First-principles data

r2SCAN+rVV10 gives the reaction Hf(NMe2)4 → C8H23HfN4* + H* (by C-H scission; Hf(NMe2)4 = tetrakis(dimethylamido)hafnium) at a full inhibitor layer of diethyl disulfide (bound by Et2S2 → 2 C2H5S*; 2.7 per nm²) on clean (110) surface of tungsten (simulation cell cross-section 1.48 nm²) (remark: the inhibitors move aside, over an unknown barrier) a reacting C-H distance at the transition state of 1.82 Å, a reacting H-W distance at the transition state of 1.89 Å and a reacting C-W distance at the transition state of 3.09 Å.

transition-state theory on optB88-vdW//r2SCAN+rVV10 predicts that diethylzinc adsorbed on a full inhibitor layer of butanethiol (bound by BuSH → C4H9S* + ½ H2; 5.9 per nm²), less one molecule per cell, on clean (110) surface of molybdenum (simulation cell cross-section 1.54 nm²) (remark: not checked against measurements; with estimated vibrations) has a log10 of the rate constant of molecular desorption in s⁻¹ (150 °C) of 11.8 and a log10 of the rate constant of molecular desorption in s⁻¹ (250 °C) of 12.8.